Computed values

formula, space group, system, theory, remark, smallest-magnitude principal value of the ⁶⁹Ga hyperfine tensor [MHz], intermediate-magnitude principal value of the ⁶⁹Ga hyperfine tensor [MHz], largest-magnitude principal value of the ⁶⁹Ga hyperfine tensor [MHz]
β-gallium oxide, #12, "N_i defect, charge +1, spin 1, about Cs symmetry, nucleus: Ga with 5 O at 1.91 to 2.09 Å and 1 N at 2.04 Å, 2.04 Å from the atom with the most spin, mean of 2 alike", HSE06, the isotropic part lacks core polarization, 60.0, 60.8, 90.2
wurtzite gallium nitride, -, "Ga_N defect, charge -1, spin 1/2, about Cs symmetry, nucleus: Ga with 4 Ga at 2.20 to 2.26 Å, part of the defect and with the most spin", HSE06, the isotropic part lacks core polarization, 203, -207, -209
zinc-blende gallium arsenide, #216, "Ga_As defect, charge -1, spin 1/2, about C3v symmetry, nucleus: Ga with 4 Ga at 2.38 to 2.55 Å, part of the defect and with the most spin", HSE06, the isotropic part lacks core polarization, 76.2, -135, -135
InGaZnO4 (IGZO), #10, "Si_Ga-O_i complex, Ga and Zn ordered in rows, charge 0, spin 1/2, about C1 symmetry, nucleus: Ga with 5 O at 1.83 to 2.16 Å, 3.46 Å from the atom with the most spin", HSE06, this charge is never the stable one; the isotropic part lacks core polarization, -39.4, -47.6, -48.5
zinc-blende gallium phosphide, -, "V_P defect, charge 0, spin 1/2, about Cs symmetry, nucleus: Ga with 3 P at 2.39 to 2.49 Å, 3.59 Å from the atom with the most spin", HSE06, "this charge is never the stable one; rough, as it's sensitive to the k-mesh; the isotropic part lacks core polarization", 278, 279, 323